DFT results

formula; space group; method; result
hexagonal CsUPo2; P6_3/mmc, No. 194; r²SCAN+rVV10; "Cs-site V_zz -8.25 ×10²¹ V/m²; asymmetry parameter η of the Cs EFG tensor 0.00; unsigned quadrupole coupling constant (QCC) of Cs 0.685 MHz; highest Cs NQR frequency 0.147 MHz; Po-site V_zz 0.094 ×10²¹ V/m²; asymmetry parameter η of the Po EFG tensor 0.00"
γ-ZrNiH3; -; r²SCAN; "Zr-site V_zz 3.33 ×10²¹ V/m²; asymmetry parameter η of the Zr EFG tensor 0.77; unsigned quadrupole coupling constant (QCC) of Zr 14.2 MHz; highest Zr NQR frequency 3.89 MHz; Ni-site V_zz 2.06 ×10²¹ V/m²; asymmetry parameter η of the Ni EFG tensor 0.13"
Ba6In2O; Fm-3m; r²SCAN; "Ba-site V_zz 0.10 ×10²¹ V/m²; asymmetry parameter η of the Ba EFG tensor 0.00; unsigned quadrupole coupling constant (QCC) of Ba 0.594 MHz; highest Ba NQR frequency 0.297 MHz; In-site V_zz 0.00 ×10²¹ V/m²; O-site V_zz 0.00 ×10²¹ V/m²"
Cu6TiGeS8; F-43m; r²SCAN; "Cu-site V_zz -0.70 ×10²¹ V/m²; asymmetry parameter η of the Cu EFG tensor 0.60; unsigned quadrupole coupling constant (QCC) of Cu 3.70 MHz; highest Cu NQR frequency 1.96 MHz; Ti-site V_zz 0.00 ×10²¹ V/m²; Ge-site V_zz 0.00 ×10²¹ V/m²"
monoclinic Fr2SnPoS2; C2/m, No. 12; r²SCAN+rVV10; "Sn-site V_zz -14.7 ×10²¹ V/m²; asymmetry parameter η of the Sn EFG tensor 0.83; Po-site V_zz 160 ×10²¹ V/m²; asymmetry parameter η of the Po EFG tensor 0.04"
monoclinic cesium silver zinc chloride (CsAgZn2Cl6); C2/c, No. 15; r²SCAN+rVV10; "Cs-site V_zz 4.42 ×10²¹ V/m²; asymmetry parameter η of the Cs EFG tensor 0.78; unsigned quadrupole coupling constant (QCC) of Cs 0.367 MHz; highest Cs NQR frequency 0.073 MHz; Ag-site V_zz -2.85 ×10²¹ V/m²; asymmetry parameter η of the Ag EFG tensor 0.21"
orthorhombic calcium palladium boride (CaPd5B2); Immm, No. 71; r²SCAN; "Ca-site V_zz 1.67 ×10²¹ V/m²; asymmetry parameter η of the Ca EFG tensor 0.27; unsigned quadrupole coupling constant (QCC) of Ca 1.65 MHz; highest Ca NQR frequency 0.350 MHz; B-site V_zz 1.00 ×10²¹ V/m²; asymmetry parameter η of the B EFG tensor 0.05"
MgCdSnO4; Imma; r²SCAN; "Sn-site V_zz -11.6 ×10²¹ V/m²; asymmetry parameter η of the Sn EFG tensor 0.69"
Sc5Ag4Si6; Immm; r²SCAN; "Ag-site V_zz -2.85 ×10²¹ V/m²; asymmetry parameter η of the Ag EFG tensor 0.81"
YCu3P2; C2/m; r²SCAN; "Y-site V_zz 6.85 ×10²¹ V/m²; asymmetry parameter η of the Y EFG tensor 0.12"
tetragonal hafnium nickel telluride (Hf2Ni9Te); P4/mmm, No. 123; r²SCAN; "Hf-site V_zz 1.66 ×10²¹ V/m²; asymmetry parameter η of the Hf EFG tensor 0.00; unsigned quadrupole coupling constant (QCC) of Hf 135 MHz; highest Hf NQR frequency 28.9 MHz; Te-site V_zz 4.80 ×10²¹ V/m²; asymmetry parameter η of the Te EFG tensor 0.00"
orthorhombic bismuth titanium oxide (Bi2TiO5); Cmcm, No. 63; r²SCAN; "Bi-site V_zz -19.6 ×10²¹ V/m²; asymmetry parameter η of the Bi EFG tensor 0.56; unsigned quadrupole coupling constant (QCC) of Bi 200 MHz; highest Bi NQR frequency 32.5 MHz; Ti-site V_zz -2.99 ×10²¹ V/m²; asymmetry parameter η of the Ti EFG tensor 0.01"